1. C49 ZrSi₂: DFT-PBE formation energy from the elements -0.7 eV atom⁻¹; vs experiment: formation enthalpy = -162 kJ/mol, or -0.559 eV/atom
2. ZrTaIr₆B₂ (Fm3̄m): DFT-r2SCAN total magnetic moment per atom 0.0 μ_B/atom
3. LuFe3Co2 (P6/mmm): DFT-PBE density ρ 9.06 g cm⁻³, energy relative to the most stable decomposition products 43 meV atom⁻¹, crystal binding energy relative to isolated atoms 4.93 eV atom⁻¹, D(E_F) 0.99 per eV per atom
4. LaNi₃Sn₂ (P6/mmm): DFT-r2SCAN cell volume per atom 19 Å³ per atom